Task: estimate the DFT-HSE06 result for amorphous In-Sb oxide (In:Sb = 5:1) (remark: a learned potential made the glass; not checked against measurements; this method's gaps are too narrow, to judge by measurements on In-Ga-Zn oxides; larger cells give narrower gaps).
Answer: calculated band gap including tail states 2.04 eV

Q: What does HSE06 on r2SCAN+rVV10 cells give for amorphous-phase GeSe (remark: a learned potential made the glass)?
A: The calculated band gap including tail states is 1.33 eV.